Simulation summary

When Cr replacing Zr in baddeleyite (ZrO₂) (charge 0, spin 1, about C1 symmetry, nucleus: Zr with 7 O at 2.04 to 2.28 Å, 3.1 Å from the atom with the most spin) is calculated with HSE06 (remark: not checked against measurements), the quadrupole coupling eQVzz/h of ⁹¹Zr is -25.9 MHz and the field-gradient asymmetry η is 0.45. We ran DD-PBE0 on HSE06 geometries on a pair made of P replacing Si and F replacing O in zircon-type ZrSiO₄ (charge -1, spin 1/2, about C1 symmetry, nucleus: Zr with 7 O at 2.14 to 2.33 Å and 1 F at 2.18 Å, with the most spin) (remark: not checked against measurements; this charge is never the stable one) and found that its quadrupole coupling eQVzz/h of ⁹¹Zr is -26.7 MHz. We ran r2SCAN on HSE06 geometries on a pair made of H in an interstitial position and La replacing Zr in ordered Hf₀.₅Zr₀.₅O₂ (Pc) (polar orthorhombic phase, Hf and Zr in alternate (001) planes, charge -1, spin 1/2, about C1 symmetry, nucleus: Zr with 7 O at 2.12 to 2.38 Å and 1 H at 2.43 Å, with the most spin) (remark: not checked against measurements; this charge is never the stable one) and found that its quadrupole coupling eQVzz/h of ⁹¹Zr is -16.7 MHz. We ran r2SCAN on HSE06 geometries on a pair made of Zr replacing Al and Hf replacing Al in AlN (charge +1, spin 1/2, about C1 symmetry, nucleus: Zr with 4 N at 2.04 to 2.10 Å, part of the defect and with the most spin) (remark: not checked against measurements) and found that its quadrupole coupling eQVzz/h of ⁹¹Zr is 37.6 MHz. When a pair made of Zr replacing Hf and Ta replacing Hf in monoclinic HfO₂ (P2₁/c) (charge -1, spin 1, about C1 symmetry, nucleus: Zr with 7 O at 2.06 to 2.29 Å, part of the defect, 3.33 Å from the atom with the most spin) is calculated with r2SCAN on HSE06 geometries (remark: not checked against measurements), the quadrupole coupling eQVzz/h of ⁹¹Zr is -15.7 MHz. We ran r2SCAN on HSE06 geometries on Ge on Al's site next to Zr on Al's site in α-Al2O3 (R-3c) (charge +1, spin 1/2, about C3 symmetry, nucleus: Zr with 6 O at 2.04 to 2.08 Å, part of the defect, 2.74 Å from the atom with the most spin) (remark: this charge is never the stable one) and found that its quadrupole coupling eQVzz/h of ⁹¹Zr is -22.6 MHz and its net spin on the atom (in its Voronoi cell) is 0.055 electrons.